LDA predicts that the point defect Te_Cl in Cl₆ReTl₂ (space group Fm3̄m, #225) (substituted fraction x = 1/24) (remark: not the ground state; doubtful: the moment doesn't fit the electron count, so bands are partly filled on this k-mesh) has a net spin magnetic moment per cell of 10.79 μ_B and a maximum spin magnetic moment on a single atom of 2.022 μ_B. PBEsol predicts that the point defect V_Zn× (site 1 of 2) in CdMgSe₈Zn₆ (space group P4̄m2, #115) (simulation box of 32 atoms) (remark: doubtful: the moment doesn't fit the electron count, so bands are partly filled on this k-mesh) has a net spin magnetic moment per cell of 0.883 μ_B and a maximum spin magnetic moment on a single atom of 0.102 μ_B.